Calculated properties

The reaction SnH3* + H* → SnH2* + H2(g) (elimination from an adsorbed fragment; the group's H leaves with the other site's H) at two bonded surface atoms (Si-SnH3 and Si-H) on otherwise H-covered Si(110) (1.25 nm² cell) was studied in r2SCAN+rVV10 (remark: its k-points omit Γ, so the gap may be too wide; the path's product lies well above the lowest), where its highest occupied level of the slab (after the step, with any gaseous product gone, relative to vacuum) equals -4.68 eV and its lowest unoccupied level of the slab (after the step, with any gaseous product gone, relative to vacuum) equals -3.83 eV.

Within a mean-field microkinetic model on rev-vdW-DF2 (worse than guessing on published processes), thermal ALD of Ir on Ir(211) from Ir(EtCp)(chd), then O3, then H2 (doses: 10 Pa for 2 s then 100 Pa for 10 s then 100 Pa for 10 s, with 5 s purges, chd: 1,3-cyclohexadiene) (remark: this model missed its lab check; every site acts as a step edge in the model; the precursor already loosens a ligand as it lands; the model has no sink for the precursor's carbon, so any that stays limits growth; no growth of Ir; that may be false, as this functional puts deposition too far uphill) is found to have a net Ir growth per cycle (100 °C) of 0.011 atoms/nm² and a net Ir growth per cycle (200 °C) of 0.083 atoms/nm².